DFT results

HfSiO4 [I41/amd], Mn on Hf's site, charge +1, spin 2, about Cs symmetry, nucleus: Mn with 6 O at 1.89 to 2.10 Å, part of the defect and with the most spin | HSE06 (remark: not checked against measurements; the ground state is unsure) | ⁵⁵Mn NQCC (eQV_zz/h): -28.7 MHz | asymmetry of the EFG tensor: 0.75
GaN, (Mn_Ga–V_N) defect complex, charge +3, spin 2, about Cs symmetry, nucleus: Mn with 3 N at 1.88 to 1.91 Å, part of the defect and with the most spin | HSE06 (remark: not checked against measurements) | ⁵⁵Mn NQCC (eQV_zz/h): -108 MHz | asymmetry of the EFG tensor: 0.84
anatase (TiO2), Mn_Ti, charge -1, spin 2, about D2d symmetry, nucleus: Mn with 6 O at 1.90 to 2.02 Å, part of the defect and with the most spin | PBEsol on HSE06 geometries (remark: not checked against measurements) | ⁵⁵Mn NQCC (eQV_zz/h): 25.2 MHz
Si2N2O [Cmc2_1, no. 36], Mn_Si, charge -2, spin 5/2, about C1 symmetry, nucleus: Mn with 1 O at 1.92 Å and 3 N at 1.99 to 2.02 Å, part of the defect and with the most spin | HSE06 (remark: not checked against measurements) | ⁵⁵Mn NQCC (eQV_zz/h): -30.4 MHz | asymmetry of the EFG tensor: 0.46